First-principles data

| crystal | space group | case | functional | remark | surface energy per unit area [J/m2] |
|---|---|---|---|---|---|
| L12 Ni3Ge | - | (311) face, t_film = 6.4 Å | r2SCAN | - | 2.2 |
| tetragonal TaRh2 | #141 | (001) face, t_film = 17.9 Å | r²SCAN+SOC | doubtful: it includes the strain energy of another functional's geometry | 2.8 |
| orthorhombic ZnTiO3 | #36 | (110) face, t_film = 11.8 Å | PBEsol | - | 1.0 |
| wurtzite InN | #186 | (10-10) face, t_film = 6.1 Å | r2SCAN | - | 1.3 |